Calculated properties

We ran hybrid DFT (HSE06) on Mn6SiGeC2 (I-42m) (biaxially strained by +3% in the (001) plane) (remark: doubtful: it relaxed to a cell whose proportions differ from the given one's by over 8%) and found that its theoretical energy band gap is 0.0 eV. Experiment gives unstrained HfO2 (phase not stated) a band gap of 5.5 eV. We ran DD-RSH-CAM on hafnium dioxide (Pbcn) (ε_[001] = +1.5%, uniaxial) and found that its theoretical energy band gap is 7.4 eV.